Simulation summary

Co substituting for W at the (211) twin boundary in C11b WSi2, substituting on the most open W site, one solute atom per 0.85 nm²
functional: DFT-r2SCAN
remark: not checked against measurements
impurity segregation energy with respect to a substitutional lattice site in bulk WSi₂ (negative if bound): -0.22 eV